Computed values

We ran r2SCAN+rVV10 on the etch step (*O)3Si(OH) + H3PO4(g) → (*O)2Si(OH)(OPO(OH)2) + *OH (H3PO4 breaking the Si-O back bond) on α-cristobalite SiO2(101) surface with 4.9 single silanols/nm² (1.63 nm² surface cell) and found that its Si-O distance at the transition state (a bond that the reaction forms) is 1.71 Å, its O-H distance at the transition state (a bond that the reaction forms) is 0.99 Å, its scissile O–H bond length in the transition structure is 1.67 Å and its scissile Si–O bond length in the transition structure is 2.28 Å.
When the etch step (*Si)3Si(CH3) + H2O(g) + H2O(g) → (*Si)3Si(OH) + CH4(g) + H2O(g) (H2O replacing CH3, with a second H2O as the proton's relay) on Si(111):CH3 (one CH3 bound to each first-layer Si) (1.15 nm² surface cell) is calculated with r2SCAN+rVV10, the Si-O distance at the transition state (a bond that the reaction forms) is 1.85 Å, the O-H distance at the transition state (a bond that the reaction forms) is 1.25 Å, the C-H distance at the transition state (a bond that the reaction forms) is 1.48 Å, the O-H distance at the transition state (a bond that the reaction breaks, shorter of two) is 1.15 Å, the O-H distance at the transition state (a bond that the reaction breaks, longer of two) is 1.15 Å and the scissile Si–C bond length in the transition structure is 2.33 Å.